formula; space group; method; result
tetragonal silver aluminum telluride AgAl5Te8; P-42m, no. 111; r²SCAN+rVV10; calculated minimum direct band gap with spin-orbit coupling 1.32 eV
tetragonal strontium manganese zinc phosphide SrMnZnP; P4/nmm, no. 129; r²SCAN+rVV10; "elastic shear modulus 17.7 GPa; elastic modulus (E) 47.2 GPa; lateral contraction ratio ν 0.33; density 4.55 g/cm3; B 47.3 GPa; A^U 4.0"